DFT results

Crystal  Symmetry  Method  Density [g/cm^3]  Signed distance to the hull of all other phases (positive above) [meV/atom]  Atomization energy per atom [eV per atom]  lab value
Y2GeO5  Pnma  r²SCAN  5.25  -1  6.47  Y2GeO5 (phase not stated): density 4.83 g/cm³